First-principles data

* VN in P-6m2, Cd migration by the vacancy mechanism, on N's site, paired with a vacancy of N: DFT (r2SCAN) (remark: not checked against measurements; a structure wasn't relaxed in its final electronic state; the host rearranges differently round the pair and the lone vacancy) solute–vacancy binding enthalpy at 0 K (positive when the pair is bound) 1.08 eV
* V2AlC in P63/mmc, Ge migration by the vacancy mechanism, on Al's site, paired with a vacancy of Al: optB86b-vdW on r2SCAN geometries (remark: not checked against measurements) solute–vacancy binding enthalpy at 0 K (positive when the pair is bound) 0.24 eV
* cubic NbC in Fm3̄m, #225, rhodium diffusion by exchange with a vacancy, on the C sublattice, in a pair with one C vacancy: RPBE on r2SCAN geometries (remark: not checked against measurements; the ideal crystal is unstable in this method) solute–vacancy binding enthalpy at 0 K (positive when the pair is bound) 0.02 eV
* cubic AlNi in Pm3̄m, #221, osmium diffusion by exchange with a vacancy, on the Ni sublattice, in a pair with one Ni vacancy: DFT (r2SCAN) (remark: not checked against measurements) solute–vacancy binding enthalpy at 0 K (positive when the pair is bound) 0.05 eV